| Formula | Space group | System | Functional | Remark | Result |
|---|---|---|---|---|---|
| hexagonal Al$_4$Ag$_6$Y | P$\bar{6}$m2 | substitutional indium on the silver site (In$_{\mathrm{Ag}}$) (11-fold site), 1 in 18 | mBEEF | doubtful | density of states within about 0.4 eV of the Fermi energy 0.269 states/eV per atom |
| tetragonal Pd$_3$Mn$_2$ | I4/mmm | substitutional platinum on the palladium site (Pt$_{\mathrm{Pd}}$) (next to 5 Mn and 9 Pd), 16.7% Pt | GGA-PBEsol | not the ground state; doubtful: the cells may differ in a second way, such as a distortion that only some of them made, so their differences needn't come from the stated change | density of states within about 0.4 eV of the Fermi energy 0.606 states/eV per atom; degree of spin polarisation around E$_F$ 4.92 % |
| monoclinic ordered Al$_{0.375}$In$_{0.625}$P | C2/m | - | optB88-vdW | - | density of states within about 0.4 eV of the Fermi energy 0.291 states/eV per atom |
| Ti4N | Cmmm | F substituting for N, 1 in 6 | GGA-PBEsol | - | density of states within about 0.4 eV of the Fermi energy 0.851 states/eV per atom |
| Au7Ag3 | C2/m | Cd substituting for Ag (next to 2 Ag and 10 Au), 16.7% Cd | HSE12s | doubtful: the k-mesh, or the interpolation on it, may be too coarse | density of states within about 0.4 eV of the Fermi energy 0.215 states/eV per atom |
| rhombohedral Al$_3$Ni$_2$CoRu$_2$ | R3m | neutral missing ruthenium atom (v$_{\mathrm{Ru}}$) (14-fold site), 32-atom cell | r²SCAN | - | density of states within about 0.4 eV of the Fermi energy 0.497 states/eV per atom; degree of spin polarisation around E$_F$ -28.99 %; M$_{tot}$ per cell 11.62 μB; largest on-site spin moment 2.185 μB |
| rhombohedral In$_3$TiZr$_3$Se$_8$ | R$\bar{3}$m | - | DFT-LDA | - | density of states within about 0.4 eV of the Fermi energy 0.541 states/eV per atom |
| Pd2CoCuO4 | P2/m | - | LDA (VWN) | - | density of states within about 0.4 eV of the Fermi energy 0.661 states/eV per atom; degree of spin polarisation around E$_F$ -10.98 %; largest on-site spin moment 0.406 μB |